Re2O(PO4)2F (C2)
functional: r2SCAN
bulk modulus: 81 GPa

Gd$_{2}$NH$_{3}$ (P$\bar{3}$m1)
functional: r2SCAN
bulk modulus: 124 GPa

ilmenite MgSnO$_{3}$
functional: r2SCAN
bulk modulus: 160 GPa

AgBi$_{2}$O$_{2}$I$_{3}$ (I4/mmm)
functional: r²SCAN+rVV10
bulk modulus: 43 GPa

NaSb (P2$_{1}$/c)
functional: r²SCAN+rVV10
bulk modulus: 24 GPa

Na$_{4}$SiS$_{4}$ (P$\bar{4}$3m)
functional: PBE
bulk modulus: 23 GPa

TlNO$_{2}$ (P3$_{1}$21)
functional: r²SCAN+rVV10
bulk modulus: 31 GPa

LiScGe (P$\bar{6}$2m)
functional: r2SCAN
bulk modulus: 70 GPa

MnP-type RhSb
functional: r2SCAN
bulk modulus: 147 GPa

Sc$_{3}$Ru$_{2}$Cu$_{3}$Zn$_{4}$ (P4/mmm), ISPIN = 1
functional: r2SCAN
bulk modulus: 121 GPa

ordered V$_{3}$Sn$_{0.5}$Si$_{0.5}$ (Pm$\bar{3}$)
functional: PBE
bulk modulus: 175 GPa

CsNaTe$_{3}$ (Cmc2$_{1}$), ISPIN = 1
functional: r²SCAN+rVV10
bulk modulus: 16 GPa

GdRh3C (Pm-3m)
functional: r2SCAN
bulk modulus: 210 GPa

Gd$_{6}$FeTe$_{2}$ (P$\bar{6}$2m)
functional: r2SCAN
bulk modulus: 55 GPa

LiCoNiSi (F-43m)
functional: r2SCAN
bulk modulus: 159 GPa

Sm$_{2}$Rh$_{15}$ (R$\bar{3}$m)
functional: PBE
bulk modulus: 191 GPa

sodalite-type BaB$_{3}$C$_{3}$
functional: PBE
bulk modulus: 215 GPa

TlAgS (Pnma)
functional: r²SCAN+rVV10
bulk modulus: 49 GPa

N-phase NaNbO$_{3}$
functional: r2SCAN
bulk modulus: 119 GPa
experiment: NaNbO3 (Pbcm): bulk modulus 157.5 GPa (298 K)

SrYb (Fd$\bar{3}$m)
functional: r2SCAN
bulk modulus: 15 GPa

cubic Laves phase YAl$_{2}$
functional: r2SCAN
bulk modulus: 86 GPa
experiment: bulk modulus 80 GPa

Li$_{5}$EuPbSn (P4/mmm)
functional: r2SCAN
bulk modulus: 31 GPa

AuSbTe (P6$_{3}$mc), ISPIN = 1
functional: r²SCAN+rVV10
bulk modulus: 74 GPa

LiB$_{3}$ (R$\bar{3}$m)
functional: r2SCAN
bulk modulus: 129 GPa

CuMn$_{2}$F$_{6}$ (Pca2$_{1}$)
functional: r²SCAN+U
bulk modulus: 91 GPa

NbNi$_{2}$Be$_{3}$ (P6/mmm)
functional: r2SCAN
bulk modulus: 190 GPa

V$_{2}$SiS (P$\bar{6}$m2)
functional: PBE
bulk modulus: 164 GPa

CsNbBr$_{6}$ (F$\bar{4}$3m)
functional: r²SCAN+rVV10
bulk modulus: 11 GPa

LuMgPd (P$\bar{6}$2m)
functional: r2SCAN
bulk modulus: 82 GPa

ErOs$_{2}$Si$_{2}$ (I4/mmm)
functional: PBE
bulk modulus: 174 GPa

Lu$_{2}$OsIr$_{3}$B$_{4}$ (C2)
functional: r2SCAN
bulk modulus: 206 GPa

CoIrGe2 (P21/m), no spin
functional: r2SCAN
bulk modulus: 168 GPa